Crystal, System, Theory, Remark, Energy change on moving the solute from its most stable site in bulk Rh to this site (negative if bound) [eV]
fcc Rh bicrystal with an asymmetric 52.2° Σ75 boundary (3 -4 0)∥(2 -11 10) and interstitial C at the boundary, "site ranked 100 of 141 from the most stable by a learned potential, 0.92 solute atoms per nm²", RPBE, not checked against measurements; it moved off that site as it relaxed, -0.38